Computed values

formula & symmetry & case & theory & remark & result \\
\hline
Ca2Pd3NiAs4 & P-4m2 & neutral Ni-on-As antisite (site 2 of 3), 30-atom cell & r²SCAN+rVV10 & - & electronic density of states near the Fermi level (within about 0.4 eV) 0.519 states/eV per atom \\
La2PtAl (11-20) & No. 160 & 11.3-Å-thick slab & r²SCAN+rVV10 & - & surface formation energy 1.28 J/m2 \\
Y2Cu7Al & No. 115 & Ag_Cu (site 2 of 5), site fraction 1/28 & PBEsol & - & ΔE_sub 0.08 eV \\
In4GaPAs4 (010) & No. 8 & 8.4-Å-thick slab & HLE16 & - & electron affinity χ 4.79 eV \\
Mg3Cd2Zn3Se8 & Pm & Al substituting for Zn (site 2 of 3), 1 in 6 & r²SCAN & doubtful & ΔE_sub 1.08 eV \\
MgZrRh (100) & No. 129 & 6.5-Å-thick slab & r²SCAN & - & mean nearest-neighbour distance 2.593 Å; vertical distance between the film's topmost and bottommost nuclei 6.203 Å; shortest interatomic distance 2.444 Å \\
CuAgCd4Ga2Se8 & No. 6 & - & HSE06 & - & crystal density 5.498 g/cm^3; mean nearest-neighbour distance 2.494 Å; lattice parameter a 6.885 Å; unit-cell parameter b 8.424 Å; c-axis lattice parameter 7.250 Å; interaxial angle β in the conventional cell 90.15 deg \\
WAlO4 & No. 12 & - & MS-B86bl & - & calculated max. energy gap near E_F 1.211 eV; calculated electronic gap between occupied and empty levels 1.211 eV \\
MnAu2Ag6 (001) & No. 12 & 12.1-Å-thick slab & r²SCAN+rVV10 & - & electronic density of states near the Fermi level (within about 0.2 eV) 0.288 states/eV per atom; spin polarisation in the vicinity of the Fermi level -8.53 %; largest on-site spin moment 4.415 μ_B \\
VCrRuGa & F-43m & - & PBEsol & doubtful & min. optical phonon freq. at Γ (imag. as negative) 201.9 cm⁻¹ \\
TiSnS4 (110) & No. 74 & 7.5-Å-thick slab & WC & - & electron affinity χ 5.55 eV \\
La5Ag2Sn & No. 140 & neutral Vac_La (14-fold site), relative to the pure elements, supercell of 32 atoms & mBEEF & doubtful: it includes the strain energy of another functional's geometry & E_form 1.32 eV \\
YScSb2 & - & (001) film, about 8 Å thick ({110} on the underlying cubic axes) & HSE06 & doubtful: this k-mesh is coarse for a metal & electron work function 3.95 eV \\
Ca3YZr2N6 & - & thin film exposing the (010) face, ~10 Å thick ({11-20} of the parent hexagonal lattice), outermost Ca replaced by Mg & GAM & - & electronic density of states near the Fermi level (within about 0.2 eV) 0.680 states/eV per atom \\
AuAs2F12 & P-1 & O substituting for F (site 5 of 6), 1 in 24 & r²SCAN+D4 & doubtful: it includes the strain energy of another functional's geometry & ΔE_sub 1.71 eV \\
BaScAuTe3 & No. 63 & As_Te (3-fold site), site fraction 1/18 & r²SCAN & doubtful & ΔE_sub 0.99 eV \\